Calculated properties

With r2SCAN+rVV10 on rev-vdW-DF2 geometries, we obtain for an ordered monolayer of the phosphonic acid C12H27O3P (R-PO(OH)2 → RPO3H* + ½ H2, R = dodecyl) on bare Al(111) surface (3.63 molecules per nm², 1 per cell) (remark: not checked against measurements) a work function of the uncoated surface of 4.17 eV.

Calculations on a Zn atom (bonded to 5 O; to 4 O without the defect; 2.64 Å from the defect) at interstitial H (charge +1; as a hydroxyl; nearest metals Zn at 2.4 Å, Ga at 2.4 Å, Ga at 2.5 Å, Zn at 2.6 Å and Ga at 2.7 Å) in Ga-Zn-O in the amorphous phase (Ga:Zn at. ratio 2:1) with r2SCAN (remark: such values missed their lab check; a learned potential made the glass) yield a quadrupole coupling C_Q of ⁶⁷Zn of -28.0 MHz and a field-gradient asymmetry η of 0.30.

With HSE06, we obtain for Ga on Al's site next to a vacancy of Al in wurtzite AlN (P63mc) (charge -1, spin 1, about C1 symmetry, nucleus: N with 3 Al at 1.87 to 1.89 Å, with the most spin) a net p spin on the atom (in its PAW sphere) of 0.510 electrons.

With r2SCAN+rVV10, we obtain for the band of the C-H stretch of CH3 bonded to N (the higher in wavenumber of 2 such; 2 modes per cell) at the reacting site after the step Ge-H* + SiMe3(NMe2) → Ge-NMe2* + SiHMe3 on H-passivated Ge(100)-2×1 surface made up of H–Ge–Ge–H dimers (1.3 nm² cell) (remark: not checked against measurements; the product may have lower forms) an infrared intensity (per cell, field normal to the surface) of 31 km/mol.